## perovskite BaZrO3 with 2 Gd for Ba and 1 Ba vacancy in 8 formula units, lowest arrangement found, stress-free, space group Pmm2, pseudocubic axes a ≤ b ≤ c
PBEsol on r2SCAN+rVV10 geometries results
remark: not checked against measurements
site-averaged aa component of the Gd Born effective charge tensor: 3.75 e
site-averaged b-axis Born effective charge of gadolinium: 3.92 e
⟨Z*cc⟩ of Gd: 3.88 e
site-averaged aa component of the Ba Born effective charge tensor: 2.65 e
site-averaged b-axis Born effective charge of barium: 2.73 e
⟨Z*cc⟩ of Ba: 2.77 e

## (010)-oriented β-Ga2O3 with a hydroxylated surface (terminal OH: 5.8 × 10¹⁴ cm⁻², bridging OH: 5.8 × 10¹⁴ cm⁻²), N atom (in C6H18N3Zr; bonded to 2 C and Zr, and to Ga of the surface) of the adsorbed product of the step O-H* + Zr(NMe2)4 → O-Zr(NMe2)3* + HNMe2, coverage 0.73 × 10¹⁴ cm⁻²
PBEsol ΔSCF on r2SCAN+rVV10 geometries results
remark: its lab check passed, but had no case like this; the product may have lower forms
EB(N 1s) (adsorbate-free surface E_vac = 0, calibrated to one experimental line): 402.79 eV

## CH3CH2CHCH2 adsorbed on the Rh(100) surface
rev-vdW-DF2 results
remark: this method missed its lab check on binding energies
adsorption free energy in the harmonic approximation at 200 °C and 10 Pa: -0.28 eV
adsorption free energy in the harmonic approximation at 300 °C and 10 Pa: -0.01 eV
adsorption free energy in the harmonic approximation at 400 °C and 10 Pa: 0.25 eV

## H at the Σ11 (332)[1-10] STGB of Cu (fcc), solute coverage 0.83 atoms/nm²
RPBE results
remark: the same calculation in r2SCAN missed its lab check
strongest-binding-site segregation energy, relative to the most stable site in bulk Cu (negative if bound): -0.13 eV

## reaction MoH2Cp2(g) + 26/3 O3(g) → Mo(s) + 10 CO2(g) + 6 H2O(g)
CCSD(T) with measured sublimation enthalpies results
heat of reaction at 298 K (ΔH): -71.93 eV

## gas-phase reaction of IrF6 with (CH3)2NNH2 to form Ir(CH3N(CH3)NH)F5 by proton transfer and HF elimination
transition-state theory with Eckart tunneling on ωB97M-V//ωB97X-D3(BJ) results
remark: this method missed its lab check on rates; in ωB97M-V at 300 °C it's limited by collisions, so only an upper bound; needs a change of spin, so may be far slower; overstated, as the saddle lies below the reactants; strong spin-orbit coupling is left out
log10 collisional reaction probability at 100 °C, quartet path, high-P limit: 0.0
log10 collisional reaction probability at 200 °C, quartet path, high-P limit: 0.0
log10 collisional reaction probability at 300 °C, quartet path, high-P limit: 0.0
log10 collisional reaction probability at 400 °C, quartet path, high-P limit: 0.0

## Si0.5Ge0.5(100)-(2×1):Cl (one Cl per dimer atom), etch step (*Ge)GeCl3 + H(g) → *Ge• + GeHCl3(g) (H• breaking the last Ge-Ge back bond; once the site has reacted with 2 Cl2), at a site with one Ge that starts bonded to Cl at 2.17, Cl at 2.17, Cl at 2.19 and Ge at 2.57 Å, whose 2.57 Å bond breaks, 1.22 nm² cell
HSE06-D3(BJ)//r2SCAN+rVV10 with a ωB97M-V cluster correction results
remark: r2SCAN+rVV10 missed its lab check on barriers; a lower path may exist; includes the strain of a crowded layer; one random arrangement of the alloy; semilocal DFT tends to lower or remove radicals' barriers
activation energy from the adsorbed state: 0.44 eV
TS energy relative to isolated reactants: 0.47 eV

## Ru in No. 194, C-Cl pair, with C interstitial and Cl substituting off-center for Ru,, supercell: 96 sites, separation: 2.46 Å, shared host neighbors: none, Ru neighbors: 5 for C, 3 for Cl
DFT (r2SCAN) results
remark: not checked against measurements; may include binding to the vacancy beside Cl; the interaction reaches far, so further shells and periodic images may matter
binding energy (positive for attraction): 0.575 eV

## clean bixbyite In2O3(111) surface, C atom (bonded to H, N and C; one of 2 alike) of intact adsorbed pyridine, coverage 0.56 × 10¹⁴ cm⁻²
PBEsol ΔSCF on r2SCAN+rVV10 geometries results
remark: not checked against measurements; less sure, as electrons probably drifted into a level that the hole pulls down
core-level C 1s binding-energy shift relative to C bonded to H, N and C in gaseous pyridine: -0.03 eV

## added Sb atom in a-AlN, Fermi level at the middle of the band gap
DD-PBE0 on r2SCAN geometries results
remark: not checked against measurements; a learned potential made the glass
preferred charge state: 1 e

## a single Mn adatom on Pt(111) under 3% of biaxial compression
transition-state theory on RPBE with r2SCAN+rVV10's prefactor results
remark: not checked against measurements; only a scale, as the barrier is under 3 kT
per-path rate constant for hopping in the lowest-barrier direction at 250 °C: 1.6e+11 s⁻¹
per-path rate constant for hopping in the lowest-barrier direction at 400 °C: 3e+11 s⁻¹

## one Co adatom on a θ-TaN(0001) slab whose next N layer is wholly NH
rev-vdW-DF2 results
remark: an idealized termination
adatom–N bond length (shortest) at the lowest-barrier diffusion transition state: 1.91 Å
saddle-point height over the outermost atom of the clean surface, lowest-energy hopping path: 0.17 Å
Bader charge at the transition state for the most favourable hop: 0.57 e
absolute value of the Hirshfeld-projected spin moment on the adatom, easiest-hop TS: 1.90 μ_B

## AlN(10-10), with one NH2 on each top Al and one H on each top N, after replacing 1.1 NH2 per nm² by Br, reaction NH2(surface) + 1/2 Br2(g) → Br(surface) + 1/2 N2(g) + H2(g), 0.93 nm² cell
r2SCAN+rVV10 results
remark: not checked against measurements
coverage-averaged reaction energy, 0 → this coverage: -0.50 eV

## the transition state of the gas-phase protolysis WBr5 + HN(CH3)2 → W(N(CH3)2)Br4 + HBr, doublet path
ωB97X-D3(BJ) results
bond-forming H···Br distance: 1.54 Å
Mayer's bond order for the nascent hydrogen-bromine bond: 0.72

## amorphous oxide of In and Zn in the atomic ratio 1:3, O atom (bonded to 2 In and 2 Zn; 3.67 Å from the defect) at interstitial H (charge +1; as a hydroxyl; nearest metals Zn at 2.4 Å, Zn at 2.5 Å, In at 2.6 Å, In at 2.7 Å and In at 2.7 Å)
HSE06 on r2SCAN geometries results
remark: such values missed their lab check; a learned potential made the glass
nuclear quadrupole coupling constant C_Q of ¹⁷O: -3.04 MHz

## 4H-SiC, Ru incorporated on the Si sublattice, 4H polytype, charge +1, spin 1/2, on the hexagonal site of Si, about C1 symmetry, nucleus: Si with 4 C at 1.87 to 1.91 Å, 3.11 Å from the atom with the most spin
DD-PBE0 on HSE06 geometries results
remark: sensitive to the k-mesh
local spin population from Voronoi analysis: 0.012 electrons